First-principles data

formula & symmetry & method & remark & energy of mixing from YMn6Sn4Ge2 and YMn6Si4Ge2 in the P6/mmm structure [meV/atom] \\
\hline
YMn6SnSi3Ge2 & P-6m2 & DFT (PBEsol) & doubtful: it includes the strain energy of another functional's geometry & 51.04 \\